Computed values

[HSE06 hybrid DFT] ReAg2Cl6 (No. 148), neutral Ag on the Re site, 36-atom cell (remark: not the ground state): net spin moment of the cell = 5.999 μB, largest spin moment on one atom = 2.206 μB
[DFT (PBE)] CoGa, (110) film, about 12 Å thick, with Hf for the outermost Ga: net moment = 0.0 μB/atom
[r2SCAN meta-GGA] PdSeS (Pca21), (100) surface, 11.5 Å film: work function = 4.7 eV
[revPBE] (0001) hcp copper surface (No. 194), 6.4 Å film: density of states within about 0.2 eV of the Fermi level = 0.348 states/eV per atom